Calculated properties

| Compound | Symmetry | Theory | Remark | Sn3CdS4–Pb3CdS4 mixing energy (Pm-3m endmembers as reference) [meV atom⁻¹] |
|---|---|---|---|---|
| Sn2PbCdS4 | #123 | GGA-PBEsol | doubtful: the cell and its end members may not have kept one structure | 3.572 |